Calculated properties

Formula; System; Functional; Remark; Activation barrier with respect to the separately adsorbed reactants [eV]
NH3* + Cl* → NH2* + HCl* on Mo(110) (5.3 Cl/nm² precoverage); 1.12 nm² surface supercell; RPBE//rev-vdW-DF2; "the layer rearranges into a higher form than its reference, and a lower one may exist; a lower minimum lies just before the saddle"; 1.47